Simulation summary

Y2Ti2O7 (C2/m, monoclinic) / DFT-HSE06 / calculated Eg 5.66 eV
Pr2TiO5 (Pnma) / DFT-r2SCAN / conduction-band density-of-states effective mass 4.8 m_0 / NC (300 K) 2.6e+20 cm⁻³ / splitting between the lowest and second-lowest conduction bands 0.00 eV / hole eff. mass 2.8 m_0 / m*_DOS,h 8.3 m_0 / effective density of states at the valence band edge at room temperature 6e+20 cm⁻³